Computed values

NiAg2In (I4/mmm)
functional: HSE06
density of states N(E) averaged over approximately EF ± 0.2 eV: 0.322 states/eV per atom

TaCu3 (Pm-3m)
functional: WC
density of states N(E) averaged over approximately EF ± 0.2 eV: 1.505 states/eV per atom
mean magnitude of the group velocity on the Fermi surface: 2.394 10⁵ m/s

IrNiSb (P4/nmm)
functional: r²SCAN+rVV10
density of states N(E) averaged over approximately EF ± 0.2 eV: 0.143 states/eV per atom

indium bismuthide (P4/nmm)
functional: rev-vdW-DF2
density of states N(E) averaged over approximately EF ± 0.2 eV: 0.273 states/eV per atom
mean magnitude of the group velocity on the Fermi surface: 6.378 10⁵ m/s